According to PBEsol, TaNb2WCo8 (P3m1) has a V/N of 12 A^3/atom.